Relaxed structures from a DFT study of Zn2SnO4 (P4122) with Ge on 12.5% of the Zn sites (3.1×10²¹ cm⁻³); periodic array of neutral dopants, site beside 4 O, at the undoped r2SCAN lattice

They can include metastable forms, forms that only their symmetry keeps from distorting, and reference structures, such as a clean host or a free molecule. Many lattices were held, and may come from another functional.

A doped cell (1 Ge, 16 O, 4 Sn and 7 Zn atoms), relaxed in r2SCAN on the undoped crystal's lattice:
28
Lattice="6.133 0 0 0 6.133 0 0 0 8.6148" pbc="T T T"
O 4.579 0.079 0.06
O 4.596 2.94 0.083
Zn 1.565 4.587 1.06
O 3.251 1.614 2.035
O 6.05 1.568 2.143
Zn 4.675 6.109 2.14
Sn 4.705 3.093 2.168
O 6.059 4.583 2.199
O 3.218 4.543 2.258
Ge 1.509 0.669 2.651
O 4.565 3.188 4.244
O 4.567 6.036 4.247
O 1.574 0.001 4.443
O 1.542 3.304 4.423
Sn 3.073 4.65 4.362
Zn 6.115 4.672 4.359
Zn 4.581 1.529 5.358
Sn 1.424 3.077 6.444
O 0.051 4.587 6.447
O 2.938 4.578 6.423
Zn 1.363 0.013 6.479
O 0.043 1.585 6.514
O 2.945 1.613 6.52
Zn 4.578 4.589 7.552
O 1.583 0.096 8.501
O 1.585 2.941 8.53
Zn 6.123 1.409 8.563
Sn 3.102 1.472 8.555

A doped cell (GeSn4Zn7O16), relaxed in r2SCAN on the undoped crystal's lattice:
{"group": "C2", "cell": {"a": 8.673, "b": 8.673, "c": 8.615, "beta": 90.0}, "sites": [["Ge", "2a", 0, 0.2568, 0], ["O", "4c", 0.1061, 0.368, 0.3803], ["O", "4c", 0.1086, 0.6284, 0.1139], ["O", "4c", 0.1242, 0.8648, 0.8809], ["O", "4c", 0.1256, 0.1347, 0.6185], ["O", "4c", 0.1269, 0.8796, 0.3751], ["O", "4c", 0.1279, 0.1182, 0.1308], ["O", "4c", 0.1362, 0.6131, 0.6314], ["O", "4c", 0.1538, 0.3939, 0.8518], ["Sn", "4c", 0.1348, 0.6315, 0.8724], ["Sn", "4c", 0.1399, 0.3697, 0.6165], ["Zn", "2b", 0, 0.7434, 0.5], ["Zn", "4c", 0.1081, 0.1125, 0.3756], ["Zn", "4c", 0.1086, 0.8813, 0.1304], ["Zn", "4c", 0.2463, 0.4998, 0.2496]]}

A doped cell (1 Ge, 16 O, 4 Sn and 7 Zn atoms), relaxed in r2SCAN on the undoped crystal's lattice:
28
Lattice="6.133 0 0 0 6.133 0 0 0 8.6148" pbc="T T T"
Ge 0 1.269 0
Sn 3.066 1.477 0
O 4.529 0.024 0.058
O 4.447 3.028 0.116
Zn 1.587 4.558 1.117
O 3.195 1.578 2.071
Zn 4.707 0 2.215
O 6.035 1.541 2.246
Sn 4.705 3.078 2.157
O 6.076 4.578 2.202
O 3.217 4.574 2.255
Zn 1.567 1.561 3.273
O 4.553 3.216 4.225
Sn 3.066 4.69 4.307
Zn 0 4.753 4.307
O 1.572 6.057 4.34
O 4.561 6.057 4.275
O 1.58 3.216 4.39
Zn 4.566 1.561 5.342
Zn 1.426 0 6.4
O 0.098 1.541 6.369
O 0.057 4.578 6.413
O 2.916 4.574 6.36
O 2.938 1.578 6.544
Sn 1.428 3.078 6.457
Zn 4.546 4.558 7.498
O 1.686 3.028 8.499
O 1.604 0.024 8.557

A doped cell (1 Ge, 16 O, 4 Sn and 7 Zn atoms), relaxed in r2SCAN on the undoped crystal's lattice:
28
Lattice="6.133 0 0 0 6.133 0 0 0 8.6148" pbc="T T T"
O 4.733 0.118 0.033
Ge 0 1.427 0
Sn 3.066 1.392 0
O 4.693 2.853 0.058
Zn 1.51 4.565 1.107
O 6.113 1.552 1.939
O 3.233 1.552 2.08
Sn 4.684 3.078 2.19
O 3.198 4.58 2.192
O 6.054 4.582 2.228
Zn 4.727 6.129 2.205
Zn 1.578 1.56 3.22
O 4.571 3.205 4.255
Sn 3.066 4.725 4.307
Zn 0 4.756 4.307
O 4.588 6.099 4.256
O 1.562 3.205 4.359
O 1.545 6.099 4.359
Zn 4.555 1.56 5.395
Sn 1.449 3.078 6.425
O 0.079 4.582 6.387
O 2.935 4.58 6.423
Zn 1.406 6.129 6.41
O 2.9 1.552 6.535
O 0.02 1.552 6.676
Zn 4.623 4.565 7.508
O 1.4 0.118 8.582
O 1.44 2.853 8.557
